Simulation summary

An O atom (bonded to 2 Ga and 1 Zn; 2.98 Å from the defect) at an O vacancy holding one H (charge -1; as H on metal; the missing O was bonded to 2 Ga and 1 Zn; nearest metals Zn at 1.7 Å, Ga at 1.7 Å, Ga at 2.9 Å, Ga at 3.5 Å and In at 3.8 Å) in low-density amorphous structure of InGaZnO₄ at 4.75 grams per cubic centimetre was studied in r²SCAN (remark: such values missed their lab check; a learned potential made the glass; metals trap two of the electrons, and in HSE06 such forms are almost never as stable as charge +1), where its oxygen-17 quadrupolar coupling C_Q equals 6.06 MHz and its asymmetry parameter of the nuclear quadrupole interaction equals 0.31.